Computed values

Task: estimate the PBEsol result for cubic Nb6InPb in #200.
Answer: density of states within about 0.2 eV of the Fermi level 1.476 states/eV per atom

Task: estimate the PBE result for cubic Mo2Cr21C6 in #225.
Answer: lattice constant a 10.63 Å

Q: What does PBE give for rhombohedral V2Te3 in #148 (on the lattice of Cr2Te3)?
A: The magnetic moment is 0.81 μB per atom.

Q: What does PBE give for monoclinic PdCo2 in #15?
A: The density of states within about 0.2 eV of the Fermi level is 0.945 states/eV per atom, the spin polarisation near the Fermi level is -72.15 % and the largest spin moment on one atom is 1.833 μB.

Q: What does PBE give for Sr2HfSnO6 in C2/m?
A: The volume is 13.8 Å³ per atom.

Q: What does PET-OMat-S (machine-learned potential) give for rhombohedral ordered Sn0.75Ge0.25Te0.75Se0.25 in #160 (-1% biaxial strain in the (0001) plane)?
A: The volume is 31.4 Å³ per atom.

Task: estimate the r2SCAN result for Co6PtNi in P-6m2.
Answer: magnetic moment 1.49 μB per atom

Q: What does PBEsol give for LaIr3Ge2 in P6/mmm (+3% uniaxial strain along [1-100], other dimensions held) (remark: without LO-TO splitting)?
A: The highest zone-center phonon is 260 cm⁻¹.

Q: What does MACE-MPA-0 (machine-learned potential) give for orthorhombic ordered TiGa0.25Al0.75 in #47?
A: The bulk modulus is 124 GPa.

Q: What does PBEsol give for a sheet of ordered Sb2Se1.5Te1.5?
A: The electron affinity is 4.75 eV.

Task: estimate the MACE-MPA-0 (machine-learned potential) result for InGaAlN3 in Cmc21.
Answer: volume 12.6 Å³ per atom

Task: estimate the HSE06@PBE result for Ga3Al2P4As in Cm (+3% uniaxial strain along [001], other dimensions held).
Answer: calculated smallest direct gap 2.461 eV